Simulation summary

* monoclinic HfO2 in P21/c, monoclinic, Mo interstitial defect (Mo_i), total magnetization (μB): 1 for q = -1, 0 for q = -2: HSE06 hybrid DFT (remark: the host also self-traps holes; such energies were too low in their lab check) Eem for hole capture at q = -2 (vertical, if radiative) 4.38 eV
* Si0.5Ge0.5(100)-(2×1), with one H on each dimer atom, after adsorbing 4.9 HF per nm², reaction HF(g) → HF(surface, split or whole), 1.23 nm² cell: HSE06//r2SCAN+rVV10 (remark: r2SCAN+rVV10 missed its lab check on metals; a rebuilt layer, which a real surface needn't reach; one random arrangement of the alloy) mean reaction energy between zero coverage and this coverage -1.06 eV, mean differential reaction energy over the coverage step from 3.3 per nm² to this coverage -1.06 eV
* the gas-phase dissociative electron attachment e⁻ + InH3(OMe2) → InH2(OMe2) + H⁻: CCSD(T)//ωB97X-D3(BJ) (remark: not checked against measurements) thermochemical threshold at 0 K 2.43 eV
* F in-diffusion at Si-terminated C54 TiSi2(111), axes a < b < c, the most weakly bound atom of an adsorbed layer of 4.4 F atoms/nm² (3 per cell), with the others left on the surface, from its most stable site on the surface to that up to 2.15 Å deep: r2SCAN+rVV10 + harmonic transition-state theory on rescaled rev-vdW-DF2 geometries and vibrations (remark: not checked against measurements; the clean surface is partly reconstructed; metastable, as a structure with another adatom moved lies lower; a lower route may have been missed; the saddle leads to a state with another adatom moved) decadic logarithm of the 200 °C rate coefficient in s⁻¹ -19.2, decadic logarithm of the 300 °C rate coefficient in s⁻¹ -13.8, decadic logarithm of the 400 °C rate coefficient in s⁻¹ -10.0
* interstitial O in amorphous In-Ga-Zn oxide (In:Ga:Zn = 2:1:2), at a site where it rests at charge 0 as a peroxide ion, with O bonded to Zn at 2.00 Å, In at 2.14 Å, and O bonded to Zn at 1.93 Å, In at 2.27 Å: HISS (remark: a learned potential made the glass; not checked against measurements, and a related check on crystals missed; one site in one model) (0/2−) transition level below the conduction band 0.80 eV, (0/2−) transition level above the valence band 2.43 eV
* gas-phase HfCl3(NH3) fragmentation yielding HfCl3 and NH3: ωB97M-V//ωB97X-D3(BJ) (remark: not checked against measurements) dissociation energy at 0 K 1.03 eV
* bare Ge(100) slab with buckled Ge–Ge dimers in p(2×2) periodicity, reaction GeH4 → GeH3* + H*, surface cell area 1.28 nm²: optB88-vdW//r2SCAN+rVV10 (remark: not checked against measurements) ΔE, separated reactants → adsorbed products -1.17 eV
* wurtzite GaN with Sr on 12.5% of the cation sites and Ti on 12.5% of the cation sites, stress-free, one quasi-random Ga36Sr6Ti6N48 cell, uniform polarization reversal through the layered hexagonal structure: HSE06 on r2SCAN+rVV10 geometries computed electronic band gap (at the transition state) 2.25 eV
* reaction RuCp(CO)* → Ru(CO)* + (Cp)* on Ru(10-15): r2SCAN+rVV10//rev-vdW-DF2 (remark: this method puts whole depositions too far uphill) reaction energy relative to isolated adsorbed species, without coadsorbate interactions 0.20 eV
* HF* → F* + H* on F-precovered Mo(321) (10.8 F atoms/nm²), supercell area of 1.11 nm²: harmonic transition-state theory on optB88-vdW//rev-vdW-DF2 (remark: the same calculation in rev-vdW-DF2 missed its lab check on clean surfaces' barriers; the barrier may be too high, as the path starts above the reactants' lowest state) log10(k1/s⁻¹), forward step, T = 200 °C 6.2, log10(k1/s⁻¹), forward step, T = 300 °C 7.3, log10(k1/s⁻¹), forward step, T = 400 °C 8.0, log10 of the reverse rate constant in s⁻¹ at 300 °C, per site at unit coverages 2.2, decadic logarithm of the reactive sticking coefficient at 300 °C in the absence of blocking by the layer -4.9
* amorphous ternary oxide containing gallium and zinc in a mole ratio of 2 to 1, Zn atom (bonded to 3 O and 1 H; to 3 O without the defect; 1.69 Å from the defect) at interstitial H (charge -1; as H on metal; nearest metals Zn at 1.6 Å, Zn at 1.7 Å, Zn at 2.4 Å, Zn at 2.8 Å and Ga at 3.5 Å): r2SCAN meta-GGA (remark: not checked against measurements; a learned potential made the glass; usually not the lowest form at this charge; includes a lasting rearrangement of the glass; without the cell's charged background, about 0.2 eV higher per unit of positive charge; with the core hole its sign may differ) Zn 1s binding energy shift without final-state effects, relative to the Zn average in the defect-free film 0.22 eV, defect-induced initial-state shift in the Zn 1s binding energy of the same atom -0.35 eV
* O-site N in amorphous In-Zn mixed oxide ([In]:[Zn] = 1:3), charge -1, as a nitride ion, with N bonded to Zn at 1.87 Å, Zn at 1.94 Å, Zn at 1.97 Å, In at 2.08 Å: r2SCAN meta-GGA (remark: a learned potential made the glass) highest defect-mode frequency in the harmonic, fixed-host approximation 669 cm-1, Bader charge q_Bader of that N -1.50 e
* clean (111)-oriented platinum surface, one impact of a neutral 14.3 eV Xe atom, polar angle of incidence 45°, impact parameters of 1.40 Å and 1.12 Å with respect to two first-layer Pt atoms, surface temperature 0 K, depth counted downward from the top host atom: r2SCAN molecular dynamics (remark: one trajectory, not a mean) kinetic energy (KE) of the substrate atoms at a simulation time of 89.9 fs 0.79 eV, kinetic energy (KE) of the substrate atoms at a simulation time of 93.6 fs 1.27 eV, kinetic energy (KE) of the substrate atoms at a simulation time of 130.5 fs 3.78 eV, kinetic energy (KE) of the substrate atoms at a simulation time of 171.8 fs 3.41 eV, kinetic energy (KE) of the substrate atoms at a simulation time of 232.2 fs 2.14 eV, kinetic energy (KE) of the substrate atoms at a simulation time of 272.6 fs 2.15 eV
* Gd-substituted wurtzite Al0.83Sc0.17N (16.7% cation-site substitution), cell and ions relaxed to zero stress, one Al32Sc8Gd8N48 SQS cell, single ferroelectric domain: HSE06 hybrid DFT (remark: not checked against measurements) elastic tensor component C11 271 GPa, elastic tensor component C12 138 GPa, elastic tensor component C13 123 GPa, elastic tensor component C33 230 GPa, elastic tensor component C44 86 GPa
* bixbyite In2O3 in Ia-3, cubic, Cl atom occupying an O lattice site (Cl_O): DD-RSH-CAM + a hydrogenic model with r2SCAN's band mass (remark: the host's gap may be too wide; this method missed its lab check) (1+/0) donor level above the valence band 3.65 eV, (1+/0) donor level below the conduction band 0.03 eV
* ZrO2(-111) (monoclinic, hydroxylated, 4.5 bridging OH/nm²), band of the bend of OH bonded to two Zr (the higher in wavenumber of 2 such; 4 modes per cell) at the reacting site before the step O-H* + MoO2Cl2 → O-MoO2Cl* + HCl, 1.3 nm² surface cell: DFT (PBEsol) (remark: not checked against measurements; rough, from few k-points) in-plane IR intensity per cell (x + y) 590 km/mol
* gaseous GaMe2(iBu), name: isobutyldimethylgallium: B2GP-PLYP-D3(BJ)//ωB97X-D3(BJ) (remark: not checked against measurements; the ion is at best metastable) adiabatic electron affinity (EA_a) -0.13 eV, vertical photodetachment energy of the anion 0.63 eV
* reaction Co(iPr-amd)2* → Co(CH3CH(CH2)NC(CH3)NCH(CH3)CH3)(iPr-amd)* + H* on Al/Co-terminated CoAl(110), iPr-amd: N,N'-diisopropylacetamidinate: r2SCAN+rVV10//rev-vdW-DF2 (remark: this method puts whole depositions too far uphill; the energy of spin polarization is rev-vdW-DF2's; the program warned about an electronic state; may be off by tenths of an eV, from the treatment of spin; may be bound too weakly, as this method favours another spin; the slab's lower magnetic state isn't used) reaction energy relative to isolated adsorbed species, without coadsorbate interactions -1.19 eV
* cation-deficient wurtzite GaN with 2.08% of cation sites vacant to compensate Zr on 6.25% of cation sites, relaxed lattice parameters and positions (zero stress), one Ga44Zr3N48 SQS, no configurational averaging: r2SCAN+rVV10 average Bader charge of Ga 1.66 e, average Bader charge of Zr 2.32 e, average Bader charge of N -1.67 e
* TaN in P-6m2, Ni migration by the vacancy mechanism, on Ta's site, paired with a vacancy of Ta, rich limits set by the pure elements or spontaneous vacancies, ignoring other compounds: optB86b-vdW on r2SCAN geometries (remark: the same calculation in r2SCAN missed its lab check; a lower path may be missing; diffusion in real samples may be far faster) activation energy of diffusion with equilibrium vacancies, Ta-rich 6.17 eV, activation energy of diffusion with equilibrium vacancies, N-rich 3.50 eV
* polar orthorhombic (Pca21) Hf0.5Zr0.5O2 with Er on 6.25% of the cation sites and compensating vacancies on 1.56% of the O sites, (111) film at -2% biaxial strain, one quasi-random Hf15Zr15Er2O63 cell: r2SCAN+rVV10 mass density ρ 8.444 g/cm3, effective polar phonon frequency 315 cm-1
* half-slipped configuration for 1/6[11-2] slip on (111) in a random fcc Cu0.75Ag0.25 alloy, solute atoms not allowed to segregate: PBEsol on r2SCAN geometries (remark: not checked against measurements) generalized stacking fault energy per unit area 140 mJ/m²
* the gas-phase reaction SiHCl3 + H2O → SiHCl2(OH) + HCl: ωB97M-V//PBE0-D3(BJ) (remark: not checked against measurements; the barrier from the reactants' complex may be much higher) one-step activation enthalpy at 298 K relative to the separated reactants 69.9 kJ mol⁻¹, single-step activation free energy from separated reactants at 298 K and 1 bar 113 kJ mol⁻¹, single-step activation free energy from separated reactants at 500 K and 1 bar 143 kJ mol⁻¹, single-step activation free energy from separated reactants at 700 K and 1 bar 173 kJ mol⁻¹
* Cl⁻ + SiHBrI⁺ ion-pair channel of gas-phase SiHClBrI under electron impact: r2SCAN-D4//ωB97X-D3(BJ) (remark: not checked against measurements) thermochemical threshold at 0 K 8.45 eV
* conversion of adsorbed CH3N(C)CH2CCH2 and adsorbed oxygen into adsorbed CH3N(C)CH2CCH and adsorbed OH on Ni(111): rev-vdW-DF2 (remark: not checked against measurements) reaction energy relative to isolated adsorbed species, without coadsorbate interactions -0.54 eV
* the gas-phase abstraction Ni(tmeda)Cl2 + H → Ni(CH3N(CH3)CH2CHN(CH3)CH3)Cl2 + H2, tmeda: tetramethylethylenediamine: transition-state theory with Eckart tunneling on PBE0-D3(BJ)//ωB97X-D3(BJ) (remark: not checked against measurements; spin-contaminated) log10 k_HPL at 100 °C (k in cm³/molecule/s) -16.3, log10 k_HPL at 200 °C (k in cm³/molecule/s) -15.0, log10 k_HPL at 300 °C (k in cm³/molecule/s) -14.1, log10 k_HPL at 400 °C (k in cm³/molecule/s) -13.4
* am-InGaZnO4, Zn atom (bonded to 4 O; 3.60 Å from the defect) at interstitial H (charge +1; as a hydroxyl; nearest metals Ga at 2.5 Å, Zn at 2.5 Å, Zn at 2.5 Å, Zn at 2.6 Å and Ga at 3.0 Å): LAK on r2SCAN geometries (remark: such values missed their lab check; a learned potential made the glass) ⁶⁷Zn quadrupole coupling C_Q (eQV_zz/h) 25.2 MHz
* α-cristobalite SiO2(101) with 4.9 single silanols per nm², band of the Mo-C stretch of C bonded to Mo and O (the lower in wavenumber of 2 such; one mode per cell) at the reacting site after the step Mo(CO)6 → Mo(CO)5* + CO, 1.6 nm² cell: r2SCAN+rVV10 (remark: not checked against measurements; the product may have lower forms) IR intensity per cell with the field normal to the surface 0.4 km/mol
* gas-phase AsH2⁺ production via e⁻ + AsH2(NH2) → AsH2⁺ + NH2 + 2e⁻: ωB97M-V//ωB97X-D3(BJ) (remark: not checked against measurements) thermochemical threshold at 0 K 12.00 eV
* amorphous Al2O3 sandwiched between TiN(001) electrodes with 5.2 additional O atoms/nm², O atom (bonded to 1 H at 1.00 Å and 3 Al at 1.91 to 2.09 Å; bonded to the added H; 3.5 Å into the amorphous Al2O3 from the electrode's outer plane) at interstitial H (2.5 Å into the amorphous Al2O3 from the electrode's outer plane) in a stack: PBEsol ΔSCF on r2SCAN geometries (remark: atoms' shifts narrowly missed their lab check; one small model of the interface; the stack has a lower, rebuilt form; the shift's zero is unsure by a few tenths of an eV) O 1s core-level shift relative to the mean binding energy 3 to 5.5 Å from the metal in defect-free amorphous Al2O3 1.05 eV, O 1s binding energy shift due to initial-state effects, taking as reference the mean line 3 to 5.5 Å from the metal in the defect-free amorphous Al2O3 layer 1.01 eV, O 1s ΔBE, final-state part (ref. mean line 3–5.5 Å from the metal in defect-free a-Al2O3) 0.04 eV
* 2H-WSe2:Nb (P63/mmc, [Nb] = 6.7×10²⁰ cm⁻³, 4.17% of W sites), periodically doped bulk layered solid, neutral dopants, cell held at the pristine r2SCAN+rVV10 size and shape, no spin-orbit interaction: r2SCAN on r2SCAN+rVV10 geometries (remark: the same calculation in HSE06 missed its lab check; the sampled k-points may miss some valleys) hole optical effective mass (undoped host, same hole concentration, jellium background) 0.860 m₀, unscreened Drude plasma frequency of the pure host with equivalent jellium-compensated hole doping 1.04 eV
* SiO2 on biaxially strained Si0.75Ge0.25(110) (in-plane lattice constant of Si), Si dangling bond (backed by three Si, a centre of the Pb family) near the interface, 0.9 Å into the Si0.75Ge0.25 from interface 1, total charge +1, reaction: Si-H + H on an anion → bare Si + H2: HSE06 hybrid DFT (remark: one path at one site in one model; this method missed its lab check) energy of the reaction's starting state measured from an isolated uncharged dangling bond, H2 in vacuum and a hole at the Si0.75Ge0.25 valence-band top -0.24 eV, saddle-point energy referenced to the lone neutral dangling bond, a free H2 molecule and a hole at the Si0.75Ge0.25 VBM 0.56 eV, final-state energy minus the summed energies of the lone neutral dangling bond, gas-phase H2 and a hole at the Si0.75Ge0.25 valence band edge 0.18 eV